DFT results

crystal; case; theory; remark; quadrupole coupling C_Q of ¹⁷O [MHz]
InGaZnO4 with an amorphous structure; "O atom (bonded to 2 In and 1 Ga; 3.60 Å from the defect) at interstitial H (charge +1; as a hydroxyl; nearest metals Zn at 2.3 Å, Ga at 2.4 Å, Zn at 2.8 Å, In at 3.0 Å and Ga at 3.1 Å)"; HSE06 on r2SCAN geometries; "such values missed their lab check; a learned potential made the glass; the structure isn't a minimum in HSE06; includes a lasting rearrangement of the glass"; 4.23